First-principles data

## Cu2H2Pt3Zn (#123)
GGA-PBEsol results
mass density: 14.98 g cm⁻³
energy relative to competing phases: 40 meV per atom
DOS at the Fermi level: 0.25 per eV per atom

## CuO2Tl3 (#92)
r2SCAN+U results
mass density: 8.45 g cm⁻³

## AuBe2 (#139)
GGA-PBEsol results
mass density: 10.71 g cm⁻³
energy relative to competing phases: 54 meV per atom
DOS at the Fermi level: 0.19 per eV per atom

## CuO2Ru (#11)
r2SCAN+U results
mass density: 7.18 g cm⁻³

## Sc3InO6 (Pcca)
r²SCAN results
mass density: 4.70 g cm⁻³
energy relative to competing phases: 19 meV per atom
crystal binding energy relative to isolated atoms: 6.49 eV atom⁻¹

## Li2NiSi (F-43m)
r²SCAN results
mass density: 3.67 g cm⁻³
energy relative to competing phases: 44 meV per atom
crystal binding energy relative to isolated atoms: 3.46 eV atom⁻¹
DOS at the Fermi level: 0.40 per eV per atom

## Ru4Ga2Al2Si3 (Pcca)
r²SCAN results
mass density: 7.39 g cm⁻³
energy relative to competing phases: 80 meV per atom
crystal binding energy relative to isolated atoms: 5.29 eV atom⁻¹

## InTe2Y (#166)
r2SCAN+rVV10 results
mass density: 5.73 g cm⁻³
energy relative to competing phases: 19 meV per atom
crystal binding energy relative to isolated atoms: 4.14 eV atom⁻¹

## Ba3Ir2O9 (#167)
r²SCAN results
mass density: 7.65 g cm⁻³
energy relative to competing phases: -27 meV per atom
crystal binding energy relative to isolated atoms: 5.19 eV atom⁻¹

## O3Pb2Tl2 (#199)
r²SCAN results
mass density: 7.31 g cm⁻³
energy relative to competing phases: 45 meV per atom
crystal binding energy relative to isolated atoms: 3.57 eV atom⁻¹

## Ge3LaY3 (#161)
HSEsol results
mass density: 5.86 g cm⁻³
energy relative to competing phases: 24 meV per atom

## BiKO6SrTe (#2)
r²SCAN results
mass density: 6.33 g cm⁻³
energy relative to competing phases: 21 meV per atom
crystal binding energy relative to isolated atoms: 4.23 eV atom⁻¹

## Ge3Ti5 (#140)
r²SCAN results
mass density: 5.98 g cm⁻³
energy relative to competing phases: 31 meV per atom
crystal binding energy relative to isolated atoms: 5.10 eV atom⁻¹
DOS at the Fermi level: 0.53 per eV per atom

## LiLuO2 (#156)
r²SCAN results
mass density: 7.16 g cm⁻³
energy relative to competing phases: 58 meV per atom
crystal binding energy relative to isolated atoms: 6.02 eV atom⁻¹

## BeNi7 (#225)
r²SCAN results
mass density: 8.53 g cm⁻³
energy relative to competing phases: 45 meV per atom
DOS at the Fermi level: 0.97 per eV per atom

## AgCdGaTeSe2 (C2221)
r²SCAN results
mass density: 5.68 g cm⁻³
energy relative to competing phases: 23 meV per atom
crystal binding energy relative to isolated atoms: 2.89 eV atom⁻¹

## NaO6SbTe (#34)
r2SCAN+rVV10 results
mass density: 5.45 g cm⁻³
energy relative to competing phases: 66 meV per atom
crystal binding energy relative to isolated atoms: 4.07 eV atom⁻¹

## B3HN2O (#8)
r2SCAN+rVV10 results
mass density: 1.93 g cm⁻³
energy relative to competing phases: 68 meV per atom
crystal binding energy relative to isolated atoms: 6.18 eV atom⁻¹

## CLu4N2O (#166)
r²SCAN results
mass density: 11.41 g cm⁻³
energy relative to competing phases: 40 meV per atom
crystal binding energy relative to isolated atoms: 6.63 eV atom⁻¹
DOS at the Fermi level: 0.13 per eV per atom

## LaN2Ti (#129)
r²SCAN results
mass density: 6.21 g cm⁻³
energy relative to competing phases: 56 meV per atom
crystal binding energy relative to isolated atoms: 6.23 eV atom⁻¹
DOS at the Fermi level: 0.33 per eV per atom

## CaDy3Ni6P6O2 (P4mm)
LDA results
mass density: 7.47 g cm⁻³
energy relative to competing phases: 28 meV per atom
DOS at the Fermi level: 0.42 per eV per atom

## zincblende GeSi
r²SCAN results
mass density: 3.92 g cm⁻³
energy relative to competing phases: 14 meV per atom
crystal binding energy relative to isolated atoms: 4.26 eV atom⁻¹

## N6WZr3 (#36)
r²SCAN results
mass density: 7.19 g cm⁻³
energy relative to competing phases: -11 meV per atom
crystal binding energy relative to isolated atoms: 6.79 eV atom⁻¹

## GeSn3 (#81)
r²SCAN results
mass density: 5.39 g cm⁻³
energy relative to competing phases: 47 meV per atom

## Cs12Cu5O24V6 (#12)
r2SCAN+U results
mass density: 4.11 g cm⁻³
energy relative to competing phases: 34 meV per atom

## La2MgO4 (#138)
r²SCAN results
mass density: 6.30 g cm⁻³
energy relative to competing phases: 33 meV per atom
crystal binding energy relative to isolated atoms: 6.44 eV atom⁻¹

## B3V (#12)
r²SCAN results
mass density: 4.49 g cm⁻³
energy relative to competing phases: 35 meV per atom
crystal binding energy relative to isolated atoms: 6.36 eV atom⁻¹
DOS at the Fermi level: 0.18 per eV per atom

## Mg13S6Se7 (#148)
r²SCAN results
mass density: 3.54 g cm⁻³
energy relative to competing phases: 18 meV per atom
crystal binding energy relative to isolated atoms: 3.77 eV atom⁻¹

## MoSi6Ta2 (#21)
r²SCAN results
mass density: 8.23 g cm⁻³
energy relative to competing phases: 26 meV per atom
crystal binding energy relative to isolated atoms: 5.92 eV atom⁻¹
DOS at the Fermi level: 0.26 per eV per atom

## C3OScZr3 (#123)
r²SCAN results
mass density: 6.09 g cm⁻³
energy relative to competing phases: 67 meV per atom
crystal binding energy relative to isolated atoms: 7.37 eV atom⁻¹
DOS at the Fermi level: 0.21 per eV per atom

## FeNaO2 (#33)
r2SCAN+U results
mass density: 3.39 g cm⁻³
energy relative to competing phases: -53 meV per atom
measured: density = 3.36 g/cm³ (β, orthorhombic, calculated from X-ray cell)

## Mo3O14V2 (#5)
r2SCAN+U results
mass density: 4.06 g cm⁻³
energy relative to competing phases: 48 meV per atom